gaseous ZrClBr2, name: dibromochlorozirconium / PBE0-D3(BJ)//ωB97X-D3(BJ) / vertical IP 7.90 eV
gaseous RuO4, name: ruthenium tetroxide / ωB97M-V//ωB97X-D3(BJ) (remark: the double hybrid and the other functionals disagree; may be wrong, to judge by measurements; spin-contaminated) / vertical IP 12.54 eV
gaseous NbCl5(CO), name: carbonylpentachloroniobium / r2SCAN-D4//ωB97X-D3(BJ) (remark: not checked against measurements) / vertical IP 10.17 eV / adiabatic IP 9.83 eV / vertical electron affinity (VEA) 2.53 eV / EA_adiab 3.17 eV / VDE (anion) 3.37 eV
gaseous BH2(OH), name: hydroxyborane / ωB97M-V//ωB97X-D3(BJ) (remark: not checked against measurements) / vertical IP 11.94 eV / adiabatic IP 10.95 eV
gaseous TiHF, name: fluorohydridotitanium / ωB97M-V//ωB97X-D3(BJ) (remark: not checked against measurements) / vertical IP 7.84 eV / adiabatic IP 7.61 eV
gaseous RuCl2, name: ruthenium dichloride / PBE0-D3(BJ)//ωB97X-D3(BJ) (remark: not checked against measurements) / vertical IP 9.93 eV / adiabatic IP 9.65 eV / vertical electron affinity (VEA) 2.42 eV / EA_adiab 2.48 eV / VDE (anion) 2.56 eV
gaseous Al(NH3), name: amminealuminium / r2SCAN-D4//ωB97X-D3(BJ) (remark: not checked against measurements; a structure keeps a stray imaginary mode) / vertical IP 5.11 eV / adiabatic IP 5.13 eV / adiabatic electron affinity (AEA) with the anion as a loose complex of fragments 0.25 eV
gaseous Co(CO)2(NO)(N2), name: dicarbonyl(dinitrogen)(nitrosyl)cobalt / PBE0-D3(BJ)//ωB97X-D3(BJ) / vertical IP 8.07 eV